First-principles data

We ran PBEsol (partly with r2SCAN force constants) + T-matrix and Boltzmann transport on B incorporated on the Zn sublattice in sphalerite ZnTe (net charge +1 per defect, number density 1 x 10^20/cm^3, scattering by free charge carriers excluded) (remark: the same calculation in r2SCAN missed its lab check on dopants that give free carriers; the defect's scattering is probably a little low) and found that its reduction of the lattice thermal conductivity at 300 K is 23 % and its added thermal resistivity at 300 K is 14 m K/kW.